Calculated properties

non-crystalline InGaZnO<sub>4</sub>, O atom (bonded to 1 In and 2 Ga; 2.66 Å from the defect) at an O vacancy holding one H (charge +1; as H on metal; the missing O was bonded to 3 In and 1 Ga; nearest metals Ga at 1.9 Å, In at 2.2 Å, In at 2.4 Å, In at 2.6 Å and Ga at 3.6 Å) by HSE06 on r2SCAN geometries (remark: such values missed their lab check; a learned potential made the glass) -> quadrupole coupling C_Q of ¹⁷O 5.69 MHz